DFT results

gaseous Sb(NMe2)2⁻, singlet, anion of: bis(dimethylamido)antimony by ωB97X-D3(BJ) -> Sb-N distance (center to ligand) 2.090 Å, N-Sb-N angle 100 degrees
gaseous Sb(NH2)3⁺, doublet, cation of: triamidoantimony by ωB97X-D3(BJ) -> Sb-N distance (center to ligand) 1.973 Å, N-Sb-N angle 101 degrees